Calculated properties

DD-PBE0 on HSE06 geometries run on corundum (Al2O3), C atom occupying an Al lattice site complexed with a vacant Al site, charge +2, spin 2, about C1 symmetry, nucleus: O with 4 Al at 1.87 to 2.00 Å, 9.22 Å from the atom with the most spin (remark: the ground state is unsure) finished: isotropic ¹⁷O hyperfine coupling a = -8.00 MHz, axial ¹⁷O hyperfine coupling b (A∥ = a + 2b) = -5.83 MHz, quadrupole coupling eQVzz/h of ¹⁷O = 3.15 MHz, net spin on the atom (in its Voronoi cell) = 0.132 electrons
r2SCAN run on an extra Ge atom in organosilicate glass (SiCOH) with one methyl group to three Si, charge +2, Fermi level at mid-gap, mean over cells' lowest sites (remark: not checked against measurements; the glass is a bond-switching model) finished: solution energy (against bulk Ge) = 4.61 eV, solution energy (against a free Ge atom) = 0.73 eV
RPBE//rev-vdW-DF2 run on AlH2(CH2CHCH2) adsorbed on Al-terminated NiAl(100) (remark: the same calculation in rev-vdW-DF2 missed its lab check; some starts fell apart, so it may be short-lived) finished: adsorption energy (negative if bound) = -2.31 eV, formation energy (against Al(s), CH4(g) and H2(g)) = 2.04 eV
transition-state theory on ωB97M-V//r²SCAN+rVV10 with a CCSD(T) cluster correction run on alpha-cristobalite SiO2 (101) surface, single silanol coverage 4.9 /nm², reaction O-H* + SbCl3 → O-SbCl2* + HCl (first ligand exchange), periodic surface cell, 1.63 nm² (remark: r2SCAN+rVV10 missed its lab check on barriers; the products lie above the transition state) finished: log10 of the rate constant of crossing the barrier in s⁻¹ (from the adsorbed state, 300 °C) = 5.9, log10 of the rate constant of crossing the barrier in s⁻¹ (from the adsorbed state, 400 °C) = 6.7